{"formula": "Nb2PdNiZn2In2", "sg": "P-4m2", "xc": "MACE-MPA-0 (machine-learned potential)", "remark": "doubtful: it relaxed to a cell whose proportions differ from the given one's by over 8%", "bulk modulus [GPa]": 117}
{"formula": "Ga1 In1 Li2 Se4", "sg": "I-4", "case": "+1% uniaxial deformation along [001]", "xc": "PET-OMat-S (machine-learned potential)", "volume [Å³/atom]": 25.6}
{"formula": "Ir5 Nb1", "sg": "Cmmm", "xc": "r²SCAN+rVV10", "density of states within about 0.2 eV of the Fermi level [states/eV per atom]": 0.561}
{"formula": "H6 In1 K1 Ru1", "sg": "P312", "xc": "mTASK", "theoretical band gap [eV]": 3.68}
{"formula": "Al1 La2 Rh2 Si1", "sg": "P4mm", "case": "same cell size and shape as La2Co2AlSi", "xc": "PET-OMat-S (machine-learned potential)", "remark": "without LO-TO splitting", "highest zone-center phonon frequency [cm-1]": 342}
{"formula": "As1 Ge1 Ru2 Sr1", "sg": "I4mm", "xc": "HISS", "remark": "without LO-TO splitting", "highest zone-center phonon frequency [cm-1]": 296}
{"formula": "Bi2 I2 S1 Te1", "sg": "P3m1", "xc": "optB88-vdW", "volume [Å³/atom]": 36.1}
{"formula": "VTiB2", "sg": "Amm2", "case": "at 10 GPa", "xc": "r²SCAN", "density of states within about 0.2 eV of the Fermi level [states/eV per atom]": 0.424, "mean Fermi velocity [10⁵ m/s]": 4.022}
{"formula": "Lu1 O2 Sb1", "sg": "C2/m", "xc": "optPBE-vdW", "volume [Å³/atom]": 17.3}
{"formula": "Ir1 Ru1 Sc1 Zr1", "sg": "F-43m", "xc": "sX-LDA", "remark": "doubtful", "mean Fermi velocity [10⁵ m/s]": 5.138}
{"formula": "La2CuSi", "sg": "Pmmm", "xc": "HSE", "lowest optical phonon at the zone centre (negative if imaginary) [cm⁻¹]": 53.56}
{"formula": "Al2 Ir3 Mo1", "sg": "P4/mmm", "xc": "r²SCAN", "theoretical band gap [eV]": 0.00}
{"formula": "LiScIrSb", "sg": "F-43m", "xc": "WC", "formation energy [eV/atom]": -0.81}
{"formula": "Cs2 K2 S1 Se1", "sg": "R3m", "xc": "AM05", "theoretical band gap [eV]": 2.02}
{"formula": "Co1 Ge1 Y2", "sg": "Amm2", "xc": "r²SCAN", "density of states within about 0.2 eV of the Fermi level [states/eV per atom]": 0.937, "mean Fermi velocity [10⁵ m/s]": 2.382}
{"formula": "Al1 Ga4 Ni6 Tl1", "sg": "I4/mmm", "xc": "HSE", "bulk modulus [GPa]": 158}
{"formula": "Al3 Pd1 Sr1", "sg": "I4mm", "case": "+2.25% shear deformation between [001] and [110]", "xc": "r²SCAN", "remark": "without LO-TO splitting", "highest zone-center phonon frequency [cm-1]": 309}
{"formula": "Ca3N2", "sg": "P-3m1", "case": "+2.4% biaxial strain in the (10-10) plane, other dimensions held", "xc": "GGA-PBEsol", "energy relative to the unstrained cell [meV/atom]": 8.438, "mean in-plane stress, positive in tension [GPa]": 3.158}
{"formula": "Ba1 In1 Pt1 Sn2", "sg": "Imm2", "case": "+1.6% (001) biaxial strain", "xc": "HSE", "volume [Å³/atom]": 27.4}
{"formula": "CoNiCu", "sg": "P4mm", "xc": "HISS", "density of states within about 0.2 eV of the Fermi level [states/eV per atom]": 0.292, "spin polarisation near the Fermi level [%]": -33.40, "largest spin moment on one atom [μB]": 2.336}
{"formula": "Be2 Cd2 Hg1 Se5", "sg": "R3m", "case": "same cell size and shape as Cd2HgBe2S5", "xc": "GGA-PBEsol", "remark": "without LO-TO splitting", "highest zone-center phonon frequency [cm-1]": 597}
{"formula": "B1 Be2 F2 Fr1 O3", "sg": "R32", "case": "-2% (0001) biaxial strain", "xc": "DD-r²SCANH", "theoretical smallest direct gap [eV]": 9.800}
{"formula": "Cu1 Rh1 Te4", "sg": "P2/m", "case": "under 2 GPa pressure", "xc": "MACE-MPA-0 (machine-learned potential)", "volume [Å³/atom]": 24.5}
{"formula": "Cu3 V1 Y2", "sg": "R-3m", "xc": "GGA-PBEsol", "net magnetic moment [μB/atom]": 0.47}
{"formula": "Al1 Ga1 In2 Te4", "sg": "I-42m", "xc": "HSE", "formation energy [eV/atom]": -0.42}
{"formula": "H3 Li1 Mg1", "sg": "R3c", "case": "+0.75% shear deformation between [11-20] and [1-100]", "xc": "mBEEF", "energy relative to the unstrained cell [meV/atom]": 0.079, "shear stress [GPa]": 0.289}
{"formula": "Ir1 Na1 Se2", "sg": "R-3m", "xc": "GGA-PBEsol", "formation energy [eV/atom]": -0.57}
{"formula": "Ge5Sb3", "sg": "Pm-3m", "xc": "GGA-PBEsol", "formation energy [eV/atom]": 0.16}
{"formula": "N1 O2 Sr1 V1", "sg": "P4mm", "xc": "HSE", "theoretical band gap [eV]": 2.42}
{"formula": "Ge1 Mn2 Pt1", "sg": "P4/mmm", "case": "[100] axis strained by -3.6%, remaining dimensions unchanged", "xc": "GGA-PBEsol", "lowest optical phonon at the zone centre (negative if imaginary) [cm⁻¹]": 137.9}
{"formula": "S1 Se2 Zn3", "sg": "Cc", "xc": "PET-OMAD-S (machine-learned potential)", "volume [Å³/atom]": 21.3}
{"formula": "magnesium orthogermanate", "sg": "Cmc21", "case": "under 5 GPa pressure", "xc": "r²SCAN", "theoretical smallest direct gap [eV]": 4.555, "experimental value": "Mg2GeO4 (spinel, Fd-3m): optical gap 5.1 eV (film, spectroscopic ellipsometry)"}